Calculated properties

When IrCu2Ag (space group P4mm) is calculated with r²SCAN, the net magnetic moment μ is 0.00 Bohr magnetons per atom.
When Na3VH6 (space group P21/c) is calculated with r2SCAN+rVV10 (remark: the magnetic order is undecided), the net magnetic moment μ is 0.20 Bohr magnetons per atom.
We ran r2SCAN+rVV10 on EuNi3N3 (space group R-3) and found that its cell volume per atom is 12.8 Å^3/atom.
We ran AFQMC on the volume (with the RPA's size correction) on Zn2InAsN4 (space group I-42m) and found that its V_AFQMC is 12.30 Å^3/atom, its relative AFQMC correction to the equilibrium volume is -0.1 % and its AFQMC bulk modulus is 170 GPa.
We ran r²SCAN on TiBe (space group Pm-3m) and found that its theoretical density is 3.76 g/cm3, its cohesive energy is 4.40 eV per atom and its density of states at the Fermi level is 0.239 per eV per atom.
When Sc2AlN3 (space group Pmn21) is calculated with r²SCAN, the net magnetic moment μ is 0.00 Bohr magnetons per atom.
When Li2TcCl6 (space group P-31m) is calculated with r²SCAN, the highest magnetic moment on any atom is 2.02 Bohr magnetons, the saturation magnetization is 0.00 T and the min(E_non-FM) − EFM is -17 meV per magnetic atom.
We ran r²SCAN on AlHf3N5 (space group P63/mmc) and found that its ΔHf is -1.60 eV per atom.
We ran r²SCAN on CuGa2PN4 (space group I-42m) and found that its theoretical density is 5.78 g/cm3, its E_hull (compound itself excluded from the hull) is -21 meV/atom and its cohesive energy is 4.50 eV per atom.
We ran BEEF-vdW on HfAl3Si (space group Pmmn) (compare: mixture) and found that its formation energy calculated with the BEEF-vdW functional is -0.299 eV per atom, its formation energy uncertainty from the BEEF-vdW ensemble is 0.043 eV per atom, its ensemble error estimate for the energy with respect to the mixture of competing phases is 40 meV/atom and its fraction of the ensemble in which it is lower in energy than the mixture of competing phases is 32 %.
We ran a learned potential, on a structure that the potential relaxed and DFT didn't on Zr3MnRuAlO (space group F-43m) and found that its mean atomic volume of the structure optimised with a machine-learned potential and not with DFT is 15.37 Å^3/atom, its E_f (MLIP energy and geometry, not DFT-relaxed) is -1.194 eV per atom and its MLP-predicted formation energy with respect to competing phases for a structure relaxed by the MLP only, without DFT is 13 meV/atom.
When InTa3N6 (space group P21/m) is calculated with r²SCAN, the net magnetic moment μ is 0.00 Bohr magnetons per atom.
We ran r2SCAN+rVV10 on BiSnF5 (space group Pc) and found that its net magnetic moment μ is 0.00 Bohr magnetons per atom.
We ran r²SCAN on KBaRuF6 (space group I-4) and found that its theoretical density is 4.65 g/cm3, its E_hull (compound itself excluded from the hull) is 58 meV/atom and its cohesive energy is 4.54 eV per atom.
When LiMgMnMoO4 (space group I-4m2) is calculated with r2SCAN+U, the B0 is 152 GPa.
When the (101) surface of BaSr3Ag4Bi4 (space group P2/m) is calculated with r2SCAN+rVV10, the surface formation energy is 0.75 J m-2.
When Ti2WO6 (space group Pbcn) is calculated with r2SCAN+U, the ΔHf is -2.85 eV per atom.
When a (210)-oriented surface of FeBeSi (space group P4/nmm) (NSP calculation) is calculated with r²SCAN, the surface formation energy is 2.45 J m-2.
When Mg11Mn7Fe2GaRhSnGe7O40 (space group R3m) is calculated with r2SCAN+U, the theoretical density is 4.91 g/cm3.
We ran a learned potential, on a structure that the potential relaxed and DFT didn't on AlTiO3 (space group R-3) and found that its mean atomic volume of the structure optimised with a machine-learned potential and not with DFT is 9.49 Å^3/atom, its E_f (MLIP energy and geometry, not DFT-relaxed) is -3.237 eV per atom and its MLP-predicted formation energy with respect to competing phases for a structure relaxed by the MLP only, without DFT is 81 meV/atom.
When ZnZrO3 (space group R3m) is calculated with r²SCAN, the theoretical density is 5.71 g/cm3, the E_hull (compound itself excluded from the hull) is 150 meV/atom and the cohesive energy is 5.89 eV per atom.
When Ni4AlSi3 (space group R3) is calculated with r²SCAN, the shear modulus μ is 77 GPa and the elastic modulus (E) is 204 GPa.
When ClF5 (space group I4) is calculated with diffusion Monte Carlo on cohesion (with LDA's fixed nodes), the E_coh (DMC) is 1.30 eV per atom.
We ran r²SCAN on a (001)-oriented surface of NaLiHgO2 (space group P4/nmm) and found that its surface formation energy is 0.42 J m-2.
When Ni2Sb2Se5 (space group Cm) is calculated with r2SCAN+rVV10, the theoretical energy gap is 0.20 eV.
When CrFe2P3 (space group P21/c) is calculated with r²SCAN, the net magnetic moment μ is 0.00 Bohr magnetons per atom.
We ran r²SCAN on a (110)-oriented surface of Mg2Pd6Pt (space group P42/mnm) and found that its vacuum work function is 4.64 eV.
We ran r2SCAN+rVV10 on ZnSn2Sb2 (space group P222) and found that its cell volume per atom is 31.8 Å^3/atom.
When LuSc3O6 (space group P1) is calculated with r²SCAN, the cell volume per atom is 12.4 Å^3/atom.
When Mg5Fe2O8 (space group P-3m1) is calculated with r²SCAN, the cell volume per atom is 10.3 Å^3/atom.
When Sc3NbC2O2 (space group P4/mmm) is calculated with r²SCAN, the cell volume per atom is 11.4 Å^3/atom.
We ran r²SCAN on Nb4CrMn2Be6 (space group R-3m) and found that its B0 is 136 GPa.